DFT results

PET-MAD-S 1.6 (machine-learned potential) run on tetragonal Nb2TaAu2 (space group No. 139) finished: elastic constant C44 = 71.47 GPa, Poisson's ratio (Hill average) = 0.338, longitudinal speed of sound in a polycrystal = 4.068 km/s, transverse speed of sound in a polycrystal = 2.012 km/s, elastic Debye temperature = 258.0 K
HSE06+D3(BJ) run on monoclinic C8H4Cl2N2 (space group No. 15) finished: calculated band gap = 3.4 eV